First-principles data

Q: What does DFT-LDA give for the (100) surface of AlGaAs2 (space group P-4m2) (14.3 Å film) (remark: doubtful: it includes the strain energy of another functional's geometry)?
A: The E_surf is 0.88 J m⁻².

Q: What does DFT-LDA give for the AuCu3-type ScIn3(111) surface (space group Pm-3m) (10.3 Å thin film) (remark: doubtful: it includes the strain energy of another functional's geometry)?
A: The E_surf is 0.83 J m⁻².

Task: estimate the PBE+D3(BJ) result for the (10-10) surface of InGaAl2O6 (space group P-3m1) (11.0 Å film) (remark: doubtful: it includes the strain energy of another functional's geometry).
Answer: E_surf 1.31 J m⁻²

Task: estimate the MACE-MPA-0 (machine-learned potential) result for the Sc2GaN3(001) surface (space group I4/mmm) (19.7 Å thin film).
Answer: E_surf 1.08 J m⁻²

Task: estimate the DFT (r2SCAN) result for the ScTlS2(11-20) surface (space group P6_3/mmc) (9.5 Å thin film) (remark: doubtful: it includes the strain energy of another functional's geometry).
Answer: E_surf 0.64 J m⁻²

Task: estimate the PET-OMAD-S (machine-learned potential) result for the (100) surface of TiCuAl4 (space group P4/nmm) (4.0 Å film).
Answer: E_surf 1.21 J m⁻²

Task: estimate the AM05 result for the rutile tungsten dioxide(100) surface (10.0 Å thin film).
Answer: E_surf 1.68 J m⁻²

Task: estimate the DFT (PBEsol) result for the Ge2SbAuTe5(11-20) surface (space group P3m1) (8.5 Å thin film).
Answer: E_surf 0.37 J m⁻²

Task: estimate the PET-OMAD-S (machine-learned potential) result for the GaAl2P2As(010) surface (space group Imm2) (3.9 Å thin film).
Answer: E_surf 0.74 J m⁻²

Task: estimate the PET-OMat-S (machine-learned potential) result for the (110) surface of CoPtNi (space group I4mm) (5.6 Å film).
Answer: E_surf 2.22 J m⁻²

Task: estimate the PW91 result for the (110) surface of HfZrN2 (space group P4/mmm) (4.5 Å film) (remark: doubtful: it includes the strain energy of another functional's geometry).
Answer: E_surf 1.40 J m⁻²

Q: What does DFT (PBEsol) give for a (001)-oriented surface of karrooite (magnesium dititanate) (space group Cmcm) (10.1 Å thin film) (remark: doubtful: it includes the strain energy of another functional's geometry)?
A: The E_surf is 1.29 J m⁻².

Task: estimate the r2SCAN+SOC result for the (100) surface of Mg3Zn2HgO6 (space group C2) (14.7 Å film) (remark: doubtful: it includes the strain energy of another functional's geometry).
Answer: E_surf 1.22 J m⁻²

Task: estimate the LAK result for the (100) surface of InGa2B2P5 (space group I-4m2) (5.4 Å film) (remark: doubtful: it includes the strain energy of another functional's geometry).
Answer: E_surf 0.90 J m⁻²

Task: estimate the r2SCAN+rVV10 result for the TiTaSi4(110) surface (space group F222) (8.3 Å thin film) (remark: doubtful: it includes the strain energy of another functional's geometry).
Answer: E_surf 2.80 J m⁻²

Q: What does PBE+D3 give for a (001)-oriented surface of silver diphosphide (AgP2) (space group P2_1/c) (7.2 Å thin film) (remark: doubtful: it includes the strain energy of another functional's geometry)?
A: The E_surf is 1.22 J m⁻².